First-principles data

formula	space group	system	method	formation enthalpy [eV atom⁻¹]	measured
HfNbN2	P4/mmm	-	r²SCAN+rVV10	-1.58	-
pseudobrookite Fe₂TiO₅	-	-	r2SCAN	-2.27	formation enthalpy -1753.5 kJ/mol (pseudobrookite, 298 K)
C1 Nb2	#164	-	r²SCAN+D4	-0.59	C1 Nb2 (phase not stated): formation enthalpy -194.97 kJ/mol (298 K)
GaCr8Ti7F48	I4/mmm	-	r²SCAN+U	-3.23	-
O5 S1 Sn1	#15	-	r²SCANh	-1.52	-
Ca1 O3 Zr1	#161	-	HSE06	-3.42	Ca1 O3 Zr1 (Pnma): formation enthalpy -1766.9 kJ/mol (298 K)
Ag3 Au3 In1	#176	-	r2SCAN	-0.12	-
Sc3Cd2In	P-3m1	-	r²SCAN+rVV10	-0.42	-
Ca2VO4Cl	Pbcm	-	r2SCAN	-3.08	-
Hf1 Nb8 O48 Pb16 Ti3 Zn4	#8	-	r2SCAN	-2.23	-
As1 In1 Te2 Zn2	#156	-	r2SCAN	-0.50	-
S1 Se1 Sn2	#31	-	r²SCAN+rVV10	-0.49	-
Ge8 H1 Nd2 Ni12	#156	no spin	r2SCAN	-0.40	-
Sb1 Sc1 Te3	#11	-	r²SCAN+rVV10	-0.77	-
Bi3 Gd1	#194	-	r2SCAN	-0.38	-
Bi1 O11 Sr2 V3	#2	-	r2SCAN	-2.71	-